| crystal | space group | theory | remark | highest optical phonon frequency at Γ [cm-1] |
|---|---|---|---|---|
| hexagonal CrSnO2 | P6_3/mmc, #194 | r2SCAN+U | without LO-TO splitting | 591 |
| Lu2SiO5 | P21/c | DFT (r2SCAN) | without LO-TO splitting | 1012 |